First-principles data

Crystal, Space group, System, Method, Remark, Result
La2Ru3Pt3B4, No. 191, -1% biaxial strain parallel to (10-10), PET-OMat-S (machine-learned potential), -, energy difference ΔE with respect to the unstrained lattice 2.827 meV per atom; mean in-plane stress σ∥ (positive = tensile) -3.276 GPa
Hf3Ni2Si3, No. 63, -1% biaxial strain parallel to (001), PET-OMat-S (machine-learned potential), -, energy difference ΔE with respect to the unstrained lattice 3.071 meV per atom; mean in-plane stress σ∥ (positive = tensile) -3.242 GPa
RuCo2NiSi8, Cmmm, +1% biaxial strain in the (001) plane, GFN1-xTB (tight binding), doubtful: it relaxed to a cell whose proportions differ from the given one's by over 8%, energy difference ΔE with respect to the unstrained lattice 1.450 meV per atom; mean in-plane stress σ∥ (positive = tensile) 1.505 GPa
TiW2MoS8, No. 156, [11-20] axis strained uniaxially by -3%, optB88-vdW, -, energy difference ΔE with respect to the unstrained lattice 10.80 meV per atom; uniaxial stress (tension positive) -6.504 GPa
alpha-ZrSi, Pnma, -3% biaxial strain in the (001) plane, PET-OMat-S (machine-learned potential), -, energy difference ΔE with respect to the unstrained lattice 31.40 meV per atom; mean in-plane stress σ∥ (positive = tensile) -9.950 GPa
AlN, -, "+2.4% strain along [0001], no Poisson relaxation", SevenNet-0 (machine-learned potential), -, energy difference ΔE with respect to the unstrained lattice 6.176 meV per atom; uniaxial stress (tension positive) 7.744 GPa
C, -, "2D sheet, +1.6% equibiaxial in-plane strain", PBEsol, -, energy difference ΔE with respect to the unstrained lattice 16.04 meV per atom; mean in-plane stress (σxx + σyy)/2 (negative in compression) 6.244 N/m
MnFePd3Ni3, No. 38, "+3% biaxial strain in (001), no Poisson relaxation", PET-OMat-S (machine-learned potential), -, energy difference ΔE with respect to the unstrained lattice 23.94 meV per atom; mean in-plane stress σ∥ (positive = tensile) 9.061 GPa
CoAuSi4, No. 166, +0.8% biaxial strain parallel to (10-10), PET-OMAD-S (machine-learned potential), -, energy difference ΔE with respect to the unstrained lattice 1.053 meV per atom; mean in-plane stress σ∥ (positive = tensile) 1.482 GPa
LaLuO3, No. 11, "+2.4% biaxial strain in (100), no Poisson relaxation", PBEsol, -, energy difference ΔE with respect to the unstrained lattice 15.54 meV per atom; mean in-plane stress σ∥ (positive = tensile) 7.167 GPa
Fe3Ni3Si2, No. 47, "+2% biaxial strain in (100), no Poisson relaxation", MACE-MPA-0 (machine-learned potential), -, energy difference ΔE with respect to the unstrained lattice 10.29 meV per atom; mean in-plane stress σ∥ (positive = tensile) 7.069 GPa
Ca3CTe, No. 221, [001] axis strained uniaxially by -1.5%, TPSS, -, energy difference ΔE with respect to the unstrained lattice 1.711 meV per atom; uniaxial stress (tension positive) -1.427 GPa
CoPdGe2, P21, -1% biaxial strain in the (001) plane, SevenNet-l3i5 (machine-learned potential), -, energy difference ΔE with respect to the unstrained lattice 0.533 meV per atom; mean in-plane stress σ∥ (positive = tensile) -0.633 GPa
Ti8C5, No. 166, "-3.6% biaxial strain in (0001), no Poisson relaxation", PET-OMat-S (machine-learned potential), -, energy difference ΔE with respect to the unstrained lattice 47.38 meV per atom; mean in-plane stress σ∥ (positive = tensile) -18.27 GPa
BaSrGa8, No. 12, [100] axis strained uniaxially by -1%, PET-MAD-S 1.6 (machine-learned potential), -, energy difference ΔE with respect to the unstrained lattice 0.575 meV per atom; uniaxial stress (tension positive) -0.866 GPa
BSb, -, "sheet, +2.4% biaxial strain in its plane", PET-MAD-S 1.6 (machine-learned potential), -, energy difference ΔE with respect to the unstrained lattice 27.25 meV per atom; mean in-plane stress (σxx + σyy)/2 (negative in compression) 2.865 N/m